Computed values

When K₃Hg₁₁ (Immm, orthorhombic) (structure optimized with r2SCAN, axes chosen so that c > b > a) is calculated with PBEsol + Boltzmann transport with a constant mean free path (remark: the same calculation in r2SCAN missed its lab check; the mean Hall coefficient's sign depends on the scattering that is assumed), the ordinary weak-field Hall coefficient at 295 K (negative if electron-like) (field along a) is -6.79 ×10⁻¹⁰ m³/C, the ordinary weak-field Hall coefficient at 295 K (negative if electron-like) (field along b) is 5.45 ×10⁻¹⁰ m³/C, the ordinary weak-field Hall coefficient at 295 K (negative if electron-like) (field along c) is 2.42 ×10⁻¹⁰ m³/C and the ordinary weak-field Hall coefficient at 295 K (negative if electron-like) (averaged over directions) is 0.361 ×10⁻¹⁰ m³/C.

We ran HSE06 + Boltzmann transport with a constant relaxation time on Chevrel phase InMo₆Se₈ (crystal structure from r2SCAN) (remark: the same calculation in r2SCAN missed its lab check on Hall coefficients for a constant mean free path; a component's sign depends on the scattering that is assumed) and found that its ordinary weak-field Hall coefficient at 295 K (negative if electron-like) (field along a) is 0.952 ×10⁻¹⁰ m³/C, its ordinary weak-field Hall coefficient at 295 K (negative if electron-like) (field along c) is -1.54 ×10⁻¹⁰ m³/C and its ordinary weak-field Hall coefficient at 295 K (negative if electron-like) (averaged over directions) is 0.121 ×10⁻¹⁰ m³/C.

We ran HSE06 + Boltzmann transport with a constant relaxation time on Al₅Mo (R-3c, rhombohedral) (crystal structure from r2SCAN) (remark: the same calculation in r2SCAN missed its lab check on Hall coefficients for a constant mean free path) and found that its ordinary weak-field Hall coefficient at 295 K (negative if electron-like) (field along a) is -2.45 ×10⁻¹⁰ m³/C, its ordinary weak-field Hall coefficient at 295 K (negative if electron-like) (field along c) is -2.71 ×10⁻¹⁰ m³/C and its ordinary weak-field Hall coefficient at 295 K (negative if electron-like) (averaged over directions) is -2.54 ×10⁻¹⁰ m³/C.

When Ti₂AlN (P6₃/mmc, hexagonal) (crystal structure from r2SCAN) is calculated with PBEsol + Boltzmann transport with a constant relaxation time (remark: the same calculation in r2SCAN missed its lab check on Hall coefficients for a constant mean free path), the ordinary weak-field Hall coefficient at 295 K (negative if electron-like) (field along a) is -3.20 ×10⁻¹⁰ m³/C, the ordinary weak-field Hall coefficient at 295 K (negative if electron-like) (field along c) is -3.23 ×10⁻¹⁰ m³/C and the ordinary weak-field Hall coefficient at 295 K (negative if electron-like) (averaged over directions) is -3.21 ×10⁻¹⁰ m³/C.

When LuCuSn (P63/mmc) (r2SCAN structure) is calculated with r2SCAN + Boltzmann transport with a constant mean free path (remark: this method missed its lab check; the mean Hall coefficient's sign depends on the scattering that is assumed; the bands' parts of the mean Hall coefficient nearly cancel, so unequal scattering could change even its sign), the ordinary weak-field Hall coefficient at 295 K (negative if electron-like) (field along a) is -0.911 ×10⁻¹⁰ m³/C, the ordinary weak-field Hall coefficient at 295 K (negative if electron-like) (field along c) is -1.02 ×10⁻¹⁰ m³/C and the ordinary weak-field Hall coefficient at 295 K (negative if electron-like) (averaged over directions) is -0.947 ×10⁻¹⁰ m³/C.

When BaPdGe₃ (I4mm, tetragonal) (crystal structure from r2SCAN) is calculated with HSE06 + Boltzmann transport with a constant mean free path (remark: the same calculation in r2SCAN missed its lab check; the mean Hall coefficient's sign depends on the scattering that is assumed), the ordinary weak-field Hall coefficient at 295 K (negative if electron-like) (field along a) is -1.48 ×10⁻¹⁰ m³/C, the ordinary weak-field Hall coefficient at 295 K (negative if electron-like) (field along c) is 1.86 ×10⁻¹⁰ m³/C and the ordinary weak-field Hall coefficient at 295 K (negative if electron-like) (averaged over directions) is -0.365 ×10⁻¹⁰ m³/C.

When LaNi (Cmcm, orthorhombic) (r2SCAN-relaxed structure, a < c < b) is calculated with r2SCAN + Boltzmann transport with a constant mean free path (remark: this method missed its lab check; so anisotropic that a polycrystal's value can lie far from the mean), the ordinary weak-field Hall coefficient at 295 K (negative if electron-like) (field along a) is -3.00 ×10⁻¹⁰ m³/C, the ordinary weak-field Hall coefficient at 295 K (negative if electron-like) (field along b) is 0.088 ×10⁻¹⁰ m³/C, the ordinary weak-field Hall coefficient at 295 K (negative if electron-like) (field along c) is 0.017 ×10⁻¹⁰ m³/C and the ordinary weak-field Hall coefficient at 295 K (negative if electron-like) (averaged over directions) is -0.967 ×10⁻¹⁰ m³/C.

When Lu₃Ni₈Al (P6₃/mmc, hexagonal) (crystal structure from r2SCAN) is calculated with r2SCAN + Boltzmann transport with a constant relaxation time (remark: this method missed its lab check on Hall coefficients for a constant mean free path), the ordinary weak-field Hall coefficient at 295 K (negative if electron-like) (field along a) is -3.79 ×10⁻¹⁰ m³/C, the ordinary weak-field Hall coefficient at 295 K (negative if electron-like) (field along c) is 11.0 ×10⁻¹⁰ m³/C and the ordinary weak-field Hall coefficient at 295 K (negative if electron-like) (averaged over directions) is 1.15 ×10⁻¹⁰ m³/C.